Calculated properties

Calculations on 2H-CSi with LAK (remark: doubtful: it includes the strain energy of another functional's geometry) yield an energy relative to the R3m structure of 3.70 meV/atom.